First-principles data

formula, theory, free energy change per solute atom on segregation from the bulk to grain boundaries [eV], segregation energy at the most favorable site [eV], change in crystal volume due to one solute atom [Å³]
Cu host with I solute at T = 550 K, r2SCAN meta-GGA, -1.29, -1.49, 16.4